DFT results

We ran DFT (r2SCAN) on orthorhombic MgZr3N [#47] (at 8 GPa) and found that its longest Zr–X distance (X = first-shell neighbor) is 2.224 angstrom and its volumetric strain is -6.660 %.
When tetragonal Ti3In2Al [#123] (constrained to the Sc3In2Al lattice) is calculated with rMS-RPBEl, the electronic density of states near the Fermi level (within about 0.2 eV) is 1.030 states/eV per atom.
When Li2CaMgBr5Cl [P1] is calculated with PET-MAD-S 1.6+D3(BJ) (machine-learned potential), the B0 is 29 GPa.
We ran DFT-PBEsol on orthorhombic YMnNiGe2 [#22] and found that its electronic density of states near the Fermi level (within about 0.4 eV) is 0.765 states/eV per atom, its near-EF spin polarization is -5.08 %, its highest Γ-point phonon frequency of the simulation cell is 291.1 cm^-1, its largest on-site spin moment is 2.739 μB and its alloy formation enthalpy from the I4/mmm parent compounds YMn2Ge2 and YNi2Ge2 is 46.73 meV per atom.
We ran PET-MAD-S 1.6 (machine-learned potential) on HfTiSi2 [Amm2] and found that its average volume per atom is 15.9 Å³/atom.
We ran hybrid DFT (HSE06) on tetragonal Ca2HgNAs [#123] and found that its calculated band-gap energy is 0.00 eV.
When trigonal ordered Hf0.75Ti0.25Se1.25Te0.75 [#156] (at 4 GPa) is calculated with r2SCAN+rVV10, the electronic density of states near the Fermi level (within about 0.4 eV) is 0.272 states/eV per atom.
We ran MACE-MPA-0 (machine-learned potential) on In6N2P3As [P3m1] and found that its average volume per atom is 23.2 Å³/atom.